Simulation summary

H atom adsorbed on Ru(0001) precovered with 1.9 methylcyclopentadienyl (MeCp) groups per nm², 1.59 nm² surface supercell by rev-vdW-DF2 → shortest bond from adsorbate H to surface Ru 1.90 Å